First-principles data

## CH3CCH(ads) on RuAl(100) with Al termination
optB88-vdW//rev-vdW-DF2 results
remark: the same calculation in rev-vdW-DF2 missed its lab check; the program warned about an electronic state
adsorption energy E_ads (negative = bound): -1.75 eV
formation energy w.r.t. CH4(g) + H2(g): 3.02 eV

## gas-phase dissociative ionization e⁻ + GaMe2(NMe2) → GaMe2⁺ + NMe2 + 2 e⁻
PBE0-D3(BJ)//ωB97X-D3(BJ) results
remark: not checked against measurements
thermochemical threshold E_th(0 K): 9.18 eV

## (001) superlattice composed of the perovskites SrTiO3 and SrHfO3, 1 and 1 cation planes in turn, stress-free, space group Pc, pseudocubic axes a ≤ b
PBEsol on r2SCAN+rVV10 geometries results
remark: this method missed its lab check; its symmetry isn't settled
ε_∞ along a: 5.05
ion-clamped dielectric constant along b: 5.05
ε_∞ (E ∥ c): 5.20

## AlH2 adsorbed on Al/Sc-terminated Al3Sc(111)
r2SCAN+rVV10//rev-vdW-DF2 results
remark: the same calculation in rev-vdW-DF2 missed its lab check; some starts fell apart, so it may be short-lived
E_form (ref. Al(s), H2(g)): -0.47 eV

## single Na atom on freestanding 1T-PtSe2 monolayer with two Se vacancies at nearest sites on opposite faces, at the energy maximum along the penetration reaction coordinate
r2SCAN+rVV10 results
d_⊥ from the sheet mid-plane: 0.70 Å
Na Bader charge: 0.82 e
Na magnetic moment (Hirshfeld): 0.01 μB
total spin moment M_tot: 1 μB
shortest Na-Pt distance: 2.65 Å
shortest Na-Se distance: 3.00 Å

## gaseous BCl2(PH3)⁻, singlet, anion of: dichloro(phosphine)boron
ωB97X-D3(BJ) results
boron–chlorine distance (centre to ligand): 1.803 Å
internuclear separation R(B–P): 1.835 Å
angle subtended at B by two Cl atoms: 114 °
Cl–B–P angle: 123 °

## sulfur–selenium neutral-atom pair in isolation, pair energy minus the sum of the isolated-atom energies, lowest state found
scalar-relativistic LDA results
remark: not checked against measurements
interaction potential at an internuclear distance of 0.5 Å: 1079.8 eV
interaction potential at an internuclear distance of 0.6 Å: 595.9 eV
interaction potential at an internuclear distance of 0.7 Å: 348.8 eV
interaction potential at an internuclear distance of 0.8 Å: 218.1 eV
interaction potential at an internuclear distance of 0.9 Å: 142.0 eV
interaction potential at an internuclear distance of 1 Å: 93.08 eV

## bcc Mo(110) / 7.5 Cl atoms per nm² / CsCl-type NiAl(110) junction, bottom-up sequence, lattice matching 9:6 (surface cells), largest strain 2.5%, in-plane rotation of close-packed rows 16° per successive crystal
RPBE results
remark: the same calculation in r2SCAN missed its lab check; an idealized interface; a small or negative work is unsure
work of separation along the weakest cleavage plane: -0.10 J/m²